Formula; System; Functional; Remark; Result
OH-terminated α-cristobalite SiO2(101) with 4.9 OH nm⁻² as single silanols; "reaction O-WF5* + H2S → O-WF4(SH)* + HF (co-reactant's ligand exchange; following O-H* + WF6 → O-WF5* + HF; the grafted W is bonded to one O of the surface), cell area 1.63 nm²"; HSE06-D3(BJ)//r2SCAN+rVV10; not checked against measurements; "adsorption energy before reaction (negative if bound) -0.43 eV; reaction energy (from the separated reactants to the separated products) 0.53 eV; reaction energy (from the separated reactants to the separated products, at the best site found) 0.42 eV; reaction energy (from the separated reactants to the adsorbed products, before desorption) 0.10 eV; desorption energy of the gaseous product 0.44 eV"
amorphous phase of In-Ga-Zn-O with 3:2:1 cation stoichiometry; "In atom (bonded to 5 O; to 6 O without the defect; 2.30 Å from the defect) at an O vacancy holding one H (charge -1; as H on metal; the missing O was bonded to 2 In and 1 Ga; nearest metals Ga at 1.9 Å, In at 2.3 Å, In at 2.3 Å, In at 3.3 Å and In at 3.5 Å)"; LAK on r2SCAN geometries; "such values missed their lab check, which had only other elements; a learned potential made the glass; it may ionize in a larger cell; metals trap two of the electrons, and in HSE06 such forms are almost never as stable as charge +1"; quadrupole coupling C_Q of ¹¹⁵In 287 MHz
near-interface Si dangling bond with three O back-bonds at SiO2/Si-strained Si0.75Ge0.25(110); 4.3 Å into the amorphous SiO2 from interface 2, total charge 0, reaction: Si-H + NH3 → Si-NH2 + H2; HISS; "one path at one site in one model; an end point may not be fully relaxed; may include a change elsewhere in the stack; more than one step, with one saddle converged; not checked against measurements"; energy of the transition state relative to the neutral passivated site alone and NH3 in the gas 1.88 eV
Ir(111), with a quarter layer of O in fcc hollows (2×2); "surface Ir atom (bonded to 9 Ir, and to Cl and Nb of the adsorbate; 1.2 Å below the adsorbate-free surface's top heavy atom) beside reacted NbCl5 (split into Cl4Nb (on Ir and O) and Cl (on Ir)), coverage 0.98 per nm²"; r2SCAN+rVV10; other products may be lower; "shortest bond length Ir-Ir 2.70 Å; longest bond length Ir-Ir 2.77 Å; bond length Ir-Cl (to the adsorbate) 2.42 Å; bond length Ir-Nb (to the adsorbate) 3.18 Å"